{"compound": "triclinic C16H15N3O3S", "space_group": "P-1, no. 2", "method": "r2SCAN+rVV10 shifted to the HSE06 gap", "refractive index at 589 nm for light polarized at 45° to b": 1.59, "refractive index at 589 nm nearly normal to the bc plane": 1.94, "n(589 nm) at 37° from c": 2.59}
{"compound": "monoclinic HfZr2Pd4P4", "space_group": "Pm, no. 6", "method": "DFT (r2SCAN)", "rigidity modulus [GPa]": 67.5, "Young's modulus of elasticity [GPa]": 176, "Poisson's coefficient ν": 0.30, "mass density [g cm⁻³]": 8.18, "bulk modulus [GPa]": 147, "Ranganathan–Ostoja-Starzewski anisotropy index": 0.27}
{"compound": "monoclinic Sc3MnGa3", "space_group": "C2/m, no. 12", "method": "DFT (r2SCAN)", "Ga 4p electron count per atom (filled states)": 2.7, "occupied Ga 4p band centre relative to EF [eV]": -2.17}
{"compound": "Au5Sn", "space_group": "P-1", "method": "DFT (r2SCAN)", "mean Bader atomic volume of gold [Å³]": 18.8, "mean Bader atomic volume of tin [Å³]": 16.9}